1. α-AlF3(01-12) with one added AlF3 unit, reaction Al(CH3)* + F* + Al(CH3)3(g) → Al(CH3)2* + AlF(CH3)2(g) at the added Al atom (originally bonded to 5 F), 1.92 nm² cell: HSE06-D3(BJ)//r2SCAN+rVV10 (remark: not checked against measurements) ligand-uptake reaction energy 0.21 eV
2. pristine amorphous HfO2 surface, reaction Hf(acac)3* + Hacac(g) → Hf(acac)4* + H* (on O) at a top Hf atom (originally bonded to 5 O), 1.19 nm^2 surface supercell: ωB97M-V//r2SCAN+rVV10 (remark: not checked against measurements; a state may be metastable; crowded by its periodic images; one patch of a glass that a learned potential made) ligand-uptake reaction energy -0.94 eV
3. α-Al2O3(0001) slab with a fluorinated surface holding 15.3 F per nm², reaction Al(C2H5)* + F* + C2H6(g) → Al(C2H5)2* + HF(g) at a top Al atom (originally bonded to 3 O and 3 F), 1.37 nm^2 surface supercell: rev-vdW-DF2//r2SCAN+rVV10 (remark: not checked against measurements) ligand-uptake reaction energy 3.43 eV
4. β-ZrF4(100), reaction ZrBr3* + F* + HBr(g) → ZrBr4* + HF(g) at a top Zr atom (originally bonded to 6 F), 1.54 nm² cell: RPBE//r2SCAN+rVV10 (remark: not checked against measurements; a state may be metastable) ligand-uptake reaction energy 1.20 eV